Simulation summary

At the r2SCAN+rVV10 level, the removal of one surface atom as AlCl3(g) on amorphous Al2O3 with 7.2 HCl nm⁻² adsorbed on the clean surface (simulation cell with a 1.11 nm² cross-section parallel to the surface) (remark: not checked against measurements; a rebuilt layer, which a real surface needn't reach; an upper bound; one patch of a glass that a learned potential made) shows a lowest removal energy found among the sites, with any ligands supplied by the surface of 4.56 eV. According to DD-PBE0 on HSE06 geometries, Ni on Al's site in wurtzite AlN (space group P63mc) (charge -1, spin 1, about Cs symmetry, nucleus: Al with 4 N at 1.83 to 1.91 Å, 3.13 Å from the atom with the most spin, mean of 2 alike) has a ²⁷Al nuclear quadrupole coupling constant (NQCC) of -5.02 MHz and a spin-up minus spin-down electron count in the atom's Voronoi cell of 0.000 electrons.